DFT results

* gas-phase dissociation MoCl4(OiPr) → MoCl4 + OiPr: ωB97M-V//ωB97X-D3(BJ) (remark: not checked against measurements) energy required to break the bond at T = 0 K 2.33 eV
* the gas-phase dissociation SnFI2 → SnI2 + F: PBE0-D3(BJ)//ωB97X-D3(BJ) (remark: not checked against measurements) energy required to break the bond at T = 0 K 3.10 eV
* removal of one bromine atom from an isolated CaBr2 molecule to leave CaBr: PBE0-D3(BJ)//ωB97X-D3(BJ) (remark: not checked against measurements) energy required to break the bond at T = 0 K 4.29 eV
* gas-phase dissociation BiMe → Bi + CH3: PBE0-D3(BJ)//ωB97X-D3(BJ) (remark: not checked against measurements) energy required to break the bond at T = 0 K 1.81 eV